AlN (aluminum nitride), H–Hf complex (H_i–Hf_Al), charge +1, spin 1/2, about Cs symmetry, nucleus: N with 4 Al at 1.89 to 1.90 Å, 2.29 Å from the atom with the most spin
functional: HSE
remark: this charge is never the stable one
¹⁴N HFC principal value A_ii (lowest in magnitude): 4.66 MHz
intermediate-magnitude principal value of the ¹⁴N hyperfine tensor: 4.73 MHz
¹⁴N hyperfine A-tensor eigenvalue with the largest absolute value: 15.5 MHz
core-polarization contribution to the ¹⁴N isotropic hyperfine coupling constant: -3.31 MHz